Simulation summary

At the DFT-r2SCAN level, the point defect V_{Si}^0 (site 4 of 4) in trigonal GeSi4C [#156] (supercell size: 24 atoms, reference: pure elements) shows a defect formation enthalpy ΔH_f of 1.8 eV.

At the DFT-PBE level, the point defect V_{Ge}^0 in trigonal GeSi3C3Sn [#156] (supercell size: 32 atoms, reference: pure elements) (remark: doubtful: it includes the strain energy of another functional's geometry) shows a defect formation enthalpy ΔH_f of -2.2 eV.

At the PBE+D3(BJ) level, monoclinic ordered MoS1.5Se0.5 [#12] shows a mean interlayer d-spacing of 6.128 Å.

According to DFT-PBE, a (110)-oriented tetragonal ordered Sn0.5Ge0.5O2 surface [#109] (thickness t = 7.0 Å) has an average nearest-neighbor distance of 1.908 Å, a film thickness (nucleus to nucleus) of 6.724 Å and a minimum nearest-neighbour distance of 1.823 Å.

According to DFT-r2SCAN, the (010) surface of LaPt2GeSi [Pmm2] (6.5 Å film) has a vacuum work function of 4.0 eV.

According to PET-OMat-S (machine-learned potential), the point defect Cd_{Ga} in CuAu-I ordered In0.5Ga0.5As [#115] (on 1 of 8 sublattice sites) has a substitutional energy of 0.6 eV.

According to DFT-PBEsol, a (010)-oriented orthorhombic HfTi2CN2 surface [#44] (thickness t = 8.7 Å) has a vacuum work function of 3.1 eV.

At the PBE0@PBE level, the (0001) surface of β-Ge3N4 [P63/m] (4.6 Å film) shows an electron affinity of 5.1 eV.

According to DFT-PBEsol, a neutral Pt-on-Al antisite (6-fold site) in Pt2Al3 [P-3m1] (under -0.8% of biaxial strain in the (0001) plane, 45-atom cell) has a mean outward NN displacement Δr around the defect of 0.097 Å and a maximum host-atom displacement Δr_max of 0.099 Å.

At the MACE-MPA-0 (machine-learned potential) level, the point defect Mo_{V} in half-Heusler CoVSb (on 1 of 8 sublattice sites) shows a substitutional energy of 0.9 eV.

At the DFT-r2SCAN level, orthorhombic Bi2ZnO6 [#31] shows a V/N of 13 Å³ per atom.

At the DFT-r2SCAN level, ScTaMnCo [P4mm] (remark: without LO-TO splitting) shows a highest optical phonon frequency at Γ of 293 cm⁻¹.

According to PBE+D3, the (100) surface of cotunnite-type CaH2 [Pnma] (5.9 Å film) has an electron affinity of 2.4 eV.

According to r2SCAN+D3(BJ), beta-GaSe [P63/mmc] has a harmonic mean of the directional hole effective masses of 0.315 m_e. In experiments on it, the hole mass is 0.2 m_e (hexagonal, along c).

According to DFT-PBE, the (10-10) surface of MgLiP [P-62m] (11.3 Å film) has a valence band maximum below the vacuum level of 3.8 eV.

According to DFT-PBEsol, a (001)-oriented orthorhombic RhRu2 surface [#63] (thickness t = 6.4 Å) has an average nearest-neighbor distance of 2.582 Å, a film thickness (nucleus to nucleus) of 4.252 Å and a minimum nearest-neighbour distance of 2.570 Å.

According to PBE0@PBE, a (110)-oriented HP3-SiS2 surface (thickness t = 13.3 Å) has a calculated VBM–CBM gap of 4.2 eV.

According to r2SCAN+rVV10, monoclinic ReMoS2Te2 [#8] has an electronic density of states near the Fermi level (within about 0.2 eV) of 0.415 states/eV per atom.

According to DFT-PBE, a (010)-oriented orthorhombic NiPdGeSi surface [#31] (thickness t = 5.7 Å) has an average nearest-neighbor distance of 2.378 Å, a film thickness (nucleus to nucleus) of 4.759 Å and a minimum nearest-neighbour distance of 2.303 Å.

At the DFT-PBEsol level, a (10-10)-oriented hexagonal WN surface [#186] (thickness t = 10.0 Å) shows a vacuum work function of 4.9 eV. When WN (phase not stated) is measured, the work function is 5 eV (capacitor top electrode material).

According to DFT-r2SCAN, Nb substituting for Ti in a sheet of Ti3SnS8 (1 in 9) has a unit-cell parameter a of 7.040 Å, a thickness d from the bottommost to the topmost atom of 2.858 Å, an average distance from the impurity site to the 6 nearest atoms of 2.470 Å and a per-atom area change ΔA/A_0 of 0.916 %.

According to CHGNet 0.3.0 (machine-learned potential), a (10-10)-oriented hexagonal FeGe surface [#191] (thickness t = 10.0 Å) has a specific surface energy of 1.0 J m-2.

At the DFT (LDA) level, a (11-20)-oriented rhombohedral Ca2N surface [#166] (thickness t = 8.9 Å) (remark: doubtful: it includes the strain energy of another functional's geometry) shows a specific surface energy of 1.0 J m-2.

According to DFT-r2SCAN, triclinic SnCdSiGeO7 [#1] has a m_e* of 0.32 m_e.